According to r2SCAN meta-GGA, the Sr(Hf)–Ti(Hf) pair in HfZrO₄ (hafnium zirconate) in Pc (chemically ordered alloy, most stable configuration at every charge state) (remark: the pair may not be bound; the supercell may bias an open shell's anisotropy; not checked against measurements) has a slope of defect formation energy vs. (001) biaxial tensile strain, charge state -4, Fermi level at VBM of -227 meV/% and a ∂E_form/∂ε for [100] uniaxial loading with free lateral relaxation, tensile strain positive, charge -4, Fermi energy at the VBM of 4 meV/%.
According to HSE06 hybrid DFT, Al-on-Ga substitutional defect near the amorphous Al₂O₃/amorphous InGaZnO₄ heterointerface (4.0 Å from interface 1 in a-InGaZnO₄, coordinated by 4 O) (remark: one site in one model; shallow levels aren't counted) has a stable defect charge from VBM to CBM of amorphous InGaZnO₄ of 0.00 e.
At the DFT (PBEsol) level, Ta at the Σ3 (111)[1-10] symmetric tilt grain boundary in fcc Rh (one solute atom per 0.75 nm²) (remark: the same calculation in r2SCAN missed its lab check) shows a solute binding energy at the most stable site relative to a substitutional site in bulk Rh, negative if bound of -0.08 eV.
According to r2SCAN+rVV10//rev-vdW-DF2, the reaction Zr(CH3O)(MeCp)2(CH3)(g) + 25/6 AlH3(N(CH3)3)(g) → ZrAl3(s) + 7/6 Al(MeCp)(g) + cyclo[C(CH2)CHCHCHCH](g) + 25/6 N(CH3)3(g) + CO(g) + 55/6 H2(g) (remark: this method missed its lab check, putting depositions too far uphill) has an electronic reaction energy ΔE_r of 6.93 eV, a Gibbs free energy change at 200 °C for gaseous reactants and products each at 1 bar of -0.88 eV, a Gibbs free energy change at 300 °C for gaseous reactants and products each at 1 bar of -2.30 eV and a Gibbs free energy change at 400 °C for gaseous reactants and products each at 1 bar of -3.73 eV.
According to HSE06 hybrid DFT, a Si dangling bond (backed by three Si, a centre of the Pb family) with added CH3 near the interface of SiO₂/Si(001) interface (model 3) (Si side of interface 1, d = 0.9 Å) (remark: one site in one model; the site was built around H, so may be tight; a lower structure may be missing; its depth differs with its charge; not checked against measurements) has an E_B vs. free CH₃ radical, positive if bound, constant charge 0 of 2.94 eV, an E_b(CH₃) relative to the isolated CH₃ radical, E_b > 0 if bound, E_F = E_V of Si of 2.94 eV, a binding energy (positive if bound) relative to a free CH₃ radical, Fermi level at mid-gap of Si of 2.94 eV and an E_bind (gas-phase CH₃ radical reference, >0 = bound), E_F = E_CBM of Si of 2.66 eV.
At the RPBE//r2SCAN+rVV10 level, the etch step (*Si)2(*SiH)SnH + H(g) → (*Si)2SnH2 + *SiH• (H• breaking the Sn-Si dimer bond, from the Sn side; Sn in place of the reacting Si atom) on Si(100)-(2×1):H with one H per dimer atom (periodic slab with a lateral area of 1.18 nm²) (remark: not checked against measurements) shows a ΔE_rxn from isolated reactants to product of -0.78 eV.
According to LAK on r2SCAN geometries, an O atom (bonded to 4 In; 2.90 Å from the defect) at interstitial H (charge +1; as a hydroxyl; nearest metals Zn at 2.3 Å, In at 2.4 Å, In at 2.4 Å, In at 2.6 Å and In at 3.7 Å) in a-InZnO (In:Zn = 5:1) (remark: such values missed their lab check; a learned potential made the glass) has a ¹⁷O quadrupole coupling constant (C_Q) of -1.20 MHz.
According to r2SCAN meta-GGA, the N(O)–P(Si) pair in zircon (ZrSiO₄) (charge +1, Cs symmetry, local vibrational mode: the only one) (remark: its lab check passed, but had no case like this; may lie within the host's longitudinal optical band) has a harmonic ¹⁴N → ¹⁵N isotope shift for the defect N atom of -1.4 cm⁻¹.
According to PBEsol on r2SCAN geometries, Sn diffusion by exchange with a vacancy in MoC (molybdenum monocarbide) in P6̄m2 (C-site substitutional–vacancy pair, vacancy also on the C site) (remark: the same calculation in r2SCAN missed its lab check; an upper bound) has an extrinsic diffusion activation energy (fixed vacancy concentration) of 2.43 eV.
According to ωB97M-V//ωB97X-D3(BJ), the gas-phase dissociation YCl2(NEt2) → YCl(NEt2) + Cl (remark: not checked against measurements) has a bond dissociation energy D_0 of 5.46 eV.
At the ωB97M-V//ωB97X-D3(BJ) level, the gas-phase ion-pair formation e⁻ + TiPh(OMe)3 → Ti(OMe)3⁺ + Ph⁻ + e⁻ (remark: not checked against measurements) shows a thermochemical threshold at 0 K of 8.42 eV.
According to r2SCAN-D4/SMD//B3LYP-D4 with 12 explicit outer waters, the aqueous equilibrium [WO2(C3H2O4)(OH)2]²⁻ + C3H4O4 ⇌ [WO2(C3H2O4)2]²⁻ + 2 H2O (ligand, in any protonation state: malonate) (remark: not checked against measurements, and ωB97M-V/SMD's mean absolute error on binding constants is 2.5 log units) has a log_10 K (25 °C) of 0.1.
According to RPBE on rescaled r2SCAN geometries, a free-standing 0.42 nm diameter [10-10] nanowire of Ti (titanium) in P6₃/mmc (periodic cell of 4 atoms, current parallel to the wire, at 300 K) (remark: not checked against measurements) has a ballistic conductance at E − E_F = -0.2 eV of 3.65 G₀, a ballistic conductance at E − E_F = -0.1 eV of 3.92 G₀, a ballistic conductance at E − E_F = +0.1 eV of 3.90 G₀ and a ballistic conductance at E − E_F = +0.2 eV of 3.19 G₀.
According to r2SCAN+rVV10//rev-vdW-DF2, solid Ga(C8H14NO)(NMe2)2 (C8H14NO has SMILES CC([O-])=CC(C)=NC(C)C) (molecular crystal, space group P21/c, 4 formula units per primitive cell) (remark: the same calculation in rev-vdW-DF2 missed its lab check on differences between like compounds; melting and decomposition are ignored) has a vapour pressure at 25 °C expressed as log₁₀(p/Pa) of -2.7, a vapour pressure at 50 °C expressed as log₁₀(p/Pa) of -1.0, a vapour pressure at 100 °C expressed as log₁₀(p/Pa) of 1.6, a vapour pressure at 150 °C expressed as log₁₀(p/Pa) of 3.6 and a subl. temp. (VP = 1 mmHg) of 385 K.
At the r2SCAN-D4//ωB97X-D3(BJ) level, the gas-phase electron-impact dissociative ionization BCl₂(NC₄H₈) + e⁻ → NC₄H₈⁺ (rearranged) + BCl₂ + 2e⁻ (ligand: pyrrolidino) (remark: not checked against measurements) shows a thermochemical threshold at 0 K of 10.38 eV.
At the r2SCAN meta-GGA level, a Zn atom (bonded to 4 O; 3.88 Å from the defect) at interstitial H (charge -1; as H on metal; nearest metals Zn at 1.6 Å, Ga at 2.6 Å, Zn at 2.7 Å, Zn at 3.0 Å and Ga at 3.0 Å) in a-GaZnO (Ga:Zn = 1:5) (remark: not checked against measurements; a learned potential made the glass; usually not the lowest form at this charge; includes a lasting rearrangement of the glass; without the cell's charged background, about 0.2 eV higher per unit of positive charge; with the core hole its sign may differ) shows an initial-state Zn 1s core-level binding energy shift relative to the Zn average in the defect-free film of -0.08 eV and an initial-state zinc 1s core-electron binding energy minus that of the same atom without the defect of -0.18 eV.
At the r2SCAN ΔSCF on r2SCAN+rVV10 geometries level, a surface O atom (bonded to 2 Al, and to Al of the adsorbate; level with the adsorbate-free surface's top heavy atom; one of 2 alike) beside the adsorbed product of the step (O)2AlCl* + H2O → (O)2Al(OH)* + HCl (earlier: AlCl3 monomer binds at O-H and loses Cl as HCl, then the grafted group loses Cl as HCl to another O-H) on hydroxylated α-Al₂O₃(0001) slab carrying 15.3 bridging OH groups per square nanometer of surface (areal coverage of 0.73 per square nanometer) (remark: its lab check passed, but had no case like this; the product may have lower forms) shows a binding energy E_b of the oxygen 1s level with respect to the vacuum level of the surface without adsorbates (calibrated to one measured line) of 534.10 eV, an O 1s core-level shift with respect to the substrate line of -0.14 eV, an initial-state term of ΔE_B(O 1s) relative to the substrate line of -0.65 eV and a final-state contribution to the O 1s core-level shift relative to the substrate peak of 0.51 eV.
According to HSE06 hybrid DFT, a Co(Zr) center in monoclinic zirconium(IV) oxide (charge +1, spin 2, about C1 symmetry, nucleus: Zr with 7 O at 2.04 to 2.28 Å, 3.15 Å from the atom with the most spin) (remark: hardly checked against measurements for such a metal; a lower, rearranged state exists; the ground state is unsure; the isotropic part lacks core polarization) has a ⁹¹Zr anisotropic hyperfine coupling constant b (A∥ = a + 2b) of -0.72 MHz.
At the r2SCAN meta-GGA level, Be-for-Ta substitution in amorphous TaB₂ (average over sites) (remark: not checked against measurements; a learned potential made the glass) shows an energy of substitution with Be and Ta chemical potentials taken from the bulk elements of 1.90 eV.
At the r2SCAN meta-GGA level, Mg-doped InAlP₂ (P-4m2, 1.4×10²¹ cm⁻³, 12.5% of Al sites substituted) (ordered alloy, periodic dopants in charge state q = 0, undoped lattice parameters from r2SCAN) (remark: not checked against measurements) shows a difference in Fermi level depth in the valence band (with SOC minus without, undoped host, rigid bands, equal hole count) of 0.026 eV.
According to RPBE, CoSi (cobalt monosilicide) in P2₁3 (B20 structure, [100] uniaxial tensile loading, lateral stresses relaxed to zero) (remark: the same calculation in r2SCAN missed its lab check) has a tensile σ_ideal (first true-stress peak) of 21.3 GPa.
At the HSE06 hybrid DFT level, the Si(C)–Va(C) pair in 4H-carborundum (lowest formation energy configuration for each q) (remark: a charge isn't stable at this strain; not checked against measurements) shows a Fermi level above E_V at which the stable charge state changes between +2 and +1, with +2% biaxial strain in the (001) plane of 1.180 eV.
At the HSE06 hybrid DFT level, N on the O site near the interface of SiO₂ on Si₃N₄ (0.3 Å from interface 2 in a-Si₃N₄, coordinated by 2 Si) (remark: one site in one model; this method missed its lab check) shows a thermodynamic transition level ε(0/-1) relative to the valence band maximum of amorphous Si₃N₄ of 1.47 eV, an E_CBM(a-Si₃N₄) − ε(0/-1) of 2.97 eV, a thermodynamic transition level ε(0/-1) relative to the valence band maximum of amorphous SiO₂ of 3.80 eV and an E_CBM(a-SiO₂) − ε(0/-1) of 3.67 eV.
According to r2SCAN+rVV10, a free-standing (100) film of 6 cation layers cut from polar orthorhombic (Pca21) ZrO2 (polar axis c, 1×2 cell, bare, doped with 1 Sn for Zr per 51 Å² cell, dopants in the outermost cation layer) (remark: not checked against measurements; the doped film is only metastable) has an average bond-vector change from doping in cation layer 1, counting from the doped side of 0.12 Å, an average bond-vector change from doping in cation layer 2, counting from the doped side of 0.08 Å, an average bond-vector change from doping in cation layer 3, counting from the doped side of 0.02 Å, an average bond-vector change from doping in cation layer 4, counting from the doped side of 0.01 Å, an average bond-vector change from doping in cation layer 5, counting from the doped side of 0.01 Å and an average bond-vector change from doping in cation layer 6, counting from the doped side of 0.01 Å.
At the r2SCAN-D4/SMD//B3LYP-D4 with no outer waters level, the aqueous conversion of [Al(C10H13N2O8)(H2O)] (octahedral, singlet, ligand bound by 2 amine N and 3 carboxyl O, protonated at carboxyl O) to [Al(C10H13N2O8)] (octahedral, singlet, ligand bound by 2 amine N and 4 carboxyl O, protonated at carboxyl O) (balanced by liquid water; ligand, in any protonation state: ethylenediaminetetraacetate) (remark: not checked against measurements) shows a standard Gibbs energy change at 25 °C of 6.8 kJ/mol.
At the r2SCAN+rVV10 level, wurtzite BeO with Zn on 25% of the cation sites (stress-free, one quasi-random Be36Zn12O48 cell, single domain) (remark: not checked against measurements) shows a piezoelectric tensor component e33 of 0.61 C/m2, a piezoelectric tensor component e31 of -0.35 C/m2, a piezoelectric tensor component e15 of -0.19 C/m2 and an e31,eff of a substrate-clamped thin film of -0.53 C/m2.
According to RPBE//rev-vdW-DF2, cyclo-[CH(CH₂CH₃)CH₂CH₂CH₂CH₂] on Al-terminated Ni₂Al₃(101̄1) (remark: the same calculation in rev-vdW-DF2 missed its lab check) has an adsorption energy ΔE_ads (exothermic negative) of 0.23 eV and a reaction energy of formation from gaseous CH₄ and gaseous H₂ of 5.90 eV.
At the harmonic transition-state theory on RPBE//rev-vdW-DF2 level, the reaction Al(C2H5)2(EtCp)* → Al(C2H5)2* + (EtCp)* on Al-terminated NiAl(100) shows a log10 of the reverse rate constant in s⁻¹ at 300 °C, per site at unit coverages of -1.8 and a log10 of the reactive sticking probability at 300 °C of -4.3.
According to HSE06-D3(BJ)//r2SCAN+rVV10, the etch step (*O)2SiF2 + HF(g) + MeOH(g) → (*O)SiF3 + *OH + CH3OH(g) (HF breaking the Si-O back bond, with MeOH as the proton's relay) on hydroxylated (0001) surface of α-quartz SiO₂ with 9.7 geminal Si-OH groups per nm² (periodic slab with a lateral area of 1.44 nm²) (remark: not checked against measurements) has a pre-reaction coadsorption energy of the two molecules (negative values indicate binding) of -1.40 eV, an overall reaction energy (isolated reactants to isolated products) of 0.09 eV, a reaction energy from separated reactants to separated products at the most favorable site found of -0.26 eV and a reaction energy before product desorption (relative to isolated reactants) of -0.36 eV.
According to HSE06 on r2SCAN geometries, an O atom (bonded to 2 In and 2 Zn; 3.31 Å from the defect) at an O vacancy (charge 0; the missing O was bonded to 1 In and 2 Zn; nearest metals Zn at 1.4 Å, Zn at 1.7 Å, In at 1.9 Å, Zn at 3.4 Å and Zn at 3.5 Å) in a-InZnO (In:Zn = 1:1) (remark: such values missed their lab check; a learned potential made the glass) has a ¹⁷O quadrupole coupling constant (C_Q) of -1.89 MHz.
At the PBEsol ΔSCF on r2SCAN+rVV10 geometries level, an F atom (bonded to 2 Hf of the surface) of reacted BF3 (split into BF2 (on Hf and O) and F (on Hf)) on bare monoclinic HfO2(001) (coverage 0.95 per nm²) (remark: its lab check passed, but had no case like this; the surface is metastable, as it has a lower form; other products may be lower) shows a binding energy E_b of the fluorine 1s level with respect to the vacuum level of the surface without adsorbates (calibrated to one measured line) of 690.51 eV.
According to binary-encounter-Bethe (BEB) theory on G0W0 levels//ωB97X-D3(BJ), gaseous CuCl(py) (name: chloro(pyridine)copper) (remark: not checked against measurements) has a maximum total electron ionization cross section σ_max of 19.4 Å² and an electron energy at the peak of the ionisation cross section of 88 eV.